Calculated properties

According to LAK on r2SCAN geometries, an O atom (bonded to 1 In, 1 Ga and 1 Zn; 3.61 Å from the defect) at an O vacancy holding two H (charge 0; as two H on metals; the missing O was bonded to 2 In and 2 Zn; nearest metals Zn at 2.1 Å, In at 2.2 Å, Zn at 2.6 Å, In at 3.2 Å and Ga at 3.4 Å) in a-InGaZnO4 at a low density of 5.24 g/cm³ (remark: such values missed their lab check; a learned potential made the glass; includes a lasting rearrangement of the glass) has a quadrupole coupling C_Q of ¹⁷O of 4.74 MHz.